| Crystal | System | Theory | Remark | Result |
|---|---|---|---|---|
| amorphous oxide of In and Zn in the atomic ratio 1:1 | O atom (bonded to 3 In and 1 Zn; 2.88 Å from the defect) at interstitial H (charge -1; as H on metal; nearest metals In at 1.8 Å, Zn at 2.3 Å, Zn at 2.6 Å, Zn at 2.7 Å and In at 3.2 Å) | LAK on r2SCAN geometries | such values missed their lab check; a learned potential made the glass; usually not the lowest form at this charge | ¹⁷O quadrupole coupling C_Q (eQV_zz/h) -2.12 MHz |
| gaseous Si2H5Cl | name: chlorodisilane | ωB97M-V//ωB97X-D3(BJ) | not checked against measurements | vertical detachment energy of the anion 1.68 eV |
| amorphous InGaZnO4 (a-InGaZnO4) | O atom (bonded to 1 In, 1 Ga and 1 Zn; 3.02 Å from the defect) at an O vacancy holding one H (charge +1; as H on metal; the missing O was bonded to 2 In and 2 Zn; nearest metals In at 2.0 Å, Zn at 2.2 Å, Zn at 2.2 Å, In at 2.6 Å and Zn at 3.2 Å) | r2SCAN | not checked against measurements; a learned potential made the glass; without the cell's charged background, about 0.2 eV higher per unit of positive charge; with the core hole its sign may differ | O 1s XPS binding energy shift (initial-state approximation) referenced to the mean of all O sites in the defect-free film 0.39 eV; ΔE_B(O 1s, initial state) with respect to the same site in the defect-free cell 0.11 eV |
| tetragonal (P42/nmc) Hf0.5Zr0.5O2:Y with Y at a cation-site fraction of 6.25% and compensating V_O at an O-site fraction of 1.56% | coherent with the (111) plane of the polar phase at 0% biaxial strain, in its own most stable orientation, one SQS supercell (Hf15Zr15Y2O63) | LDA | not checked against measurements | smallest pseudocubic lattice constant 5.030 Å; intermediate pseudocubic lattice parameter 5.046 Å; max(a_pc, b_pc, c_pc) 5.110 Å |
| monoclinic P21/c Hf0.5Zr0.5O2 with 9.38% anion-site N doping and 4.69% of O sites vacant for charge compensation | relaxed lattice parameters and positions (zero stress), one Hf16Zr16O55N6 SQS, no configurational averaging | LDA | not checked against measurements | ⟨ε_∞⟩ 5.39 |
| amorphous Al2O3 with 7.2×10¹⁴ OH/cm² | reaction [C2H3O2]* + Hf(NMe2)4 → NMe2* + [C2H3O2]Hf(NMe2)3* (Hf(NMe2)4 = tetrakis(dimethylamido)hafnium) at a full inhibitor layer of acetic acid (bound by AcOH + OH* → C2H3O2* + H2O; 5.4 per nm²), less one molecule per cell,, 1.11 nm² surface unit cell, gas-phase pressure of 10 Pa | transition-state theory on ωB97M-V//r2SCAN+rVV10 | not checked against measurements; in the adsorbed product the ligand only bridges to the surface; one patch of a glass that a learned potential made; the reference layer relaxed to a lower form; the slab has a lower form; with estimated vibrations | log10 of the backward rate constant (s⁻¹) at 250 °C -0.8 |
| hydroxylated (-111)-oriented monoclinic HfO2 surface with 2.3 × 10¹⁴ terminal and 2.3 × 10¹⁴ bridging OH per cm² | band of the O-H stretch of hydrogen-bonded OH bonded to two Hf (the lower in wavenumber of 2 such; one mode per cell) at the reacting site before the step (O)2HfCl2* + H2O → (O)2HfCl(OH)* + HCl (earlier: HfCl4 binds at O-H and loses Cl as HCl, then the grafted group loses Cl as HCl to another O-H), A_cell = 1.3 nm² | PBEsol | such values missed their lab check in r2SCAN+rVV10 | harmonic vibrational frequency 2723 cm-1 |
| adsorbate-free Ir(111) | C atom (bonded to H and C, and to 2 Ir of the surface; one of 2 alike) of intact adsorbed C2H2, surface concentration Γ = 0.98 nm⁻² | PBEsol ΔSCF on r2SCAN+rVV10 geometries | - | C 1s core-electron binding energy (CEBE) from E_F on a scale anchored to one measured line 283.87 eV |
| amorphous Ga2O3 (a-Ga2O3) | O atom (neighbours Ga at 1.80 Å (which has 4 O), Ga at 1.87 Å (3 O), Ga at 2.23 Å (5 O); 2.91 Å from the defect) at an O vacancy (charge +1; the missing O was bonded to 3 Ga; nearest metals Ga at 1.9 Å, Ga at 2.2 Å, Ga at 2.3 Å, Ga at 3.3 Å and Ga at 3.4 Å) | HSE06 on r2SCAN geometries | not checked against measurements; a learned potential made the glass; this form is never the stable one in HSE06 | ¹⁷O isotropic hyperfine coupling constant -50.0 MHz; smallest-magnitude principal value of the ¹⁷O hyperfine tensor -32.4 MHz; principal value of A(¹⁷O) with the second-largest magnitude -33.3 MHz; principal ¹⁷O hyperfine coupling constant of largest magnitude -84.5 MHz |
| dissociation of adsorbed SiH2I2 into SiH2I* and I* on Si-terminated NbSi2(10-12) | - | harmonic transition-state theory on rev-vdW-DF2 | this method missed its lab check on barriers; an adsorbate has partly split; it probably has a faster way to split | base-10 logarithm of the forward reaction rate constant in s⁻¹ at 200 °C 12.3; base-10 logarithm of the forward reaction rate constant in s⁻¹ at 300 °C 12.3; base-10 logarithm of the forward reaction rate constant in s⁻¹ at 400 °C 12.3 |
| aqueous conversion of [B(C4H4O6)(OH)] (trigonal planar, singlet, ligand bound by 2 alcohol O, protonated at carboxyl O ×2) to [B(C4H5O6)(OH)2] (trigonal planar, singlet, ligand bound by 1 alcohol O, protonated at alcohol O and carboxyl O ×2) | balanced by liquid water; ligand, in any protonation state: L-tartrate | r2SCAN-D4/SMD//B3LYP-D4 with no outer waters | not checked against measurements | ΔG°(25 °C) 4.8 kJ mol⁻¹ |
| hydroxylated monoclinic ZrO2(-111), with 4.5 bridging OH per nm² | reaction MoCl5 → MoCl4* + Cl* at a full inhibitor layer of acetylacetone (enol) (bound by Hacac + OH* → C5H7O2* + H2O; 3.0 per nm²), less one molecule per cell,, 1.33 nm² cell | r2SCAN+rVV10 | an unconfirmed saddle; the reference layer relaxed to a lower form | reacting Mo-O distance at the transition state 1.72 Å; reacting Cl-Zr distance at the transition state 2.64 Å; reacting Mo-Cl distance at the transition state 3.08 Å |